DFT results

At the r2SCAN+rVV10 and r2SCAN level, BaAl4Se7 [Pc] shows an elastic modulus c11 of 74.7 GPa, an elastic modulus c12 of 23.7 GPa, an elastic modulus c13 of 18.8 GPa, an elastic modulus c22 of 67.1 GPa, an elastic modulus c23 of 18.2 GPa and an elastic modulus c33 of 57.3 GPa.
At the r2SCAN+rVV10 and r2SCAN level, orthorhombic Ba2BiInSe5 [Cmc2_1, No. 36] shows an elastic modulus c11 of 82.8 GPa, an elastic modulus c12 of 25.3 GPa, an elastic modulus c13 of 35.1 GPa, an elastic modulus c22 of 56.5 GPa, an elastic modulus c23 of 29.1 GPa and an elastic modulus c33 of 55.5 GPa.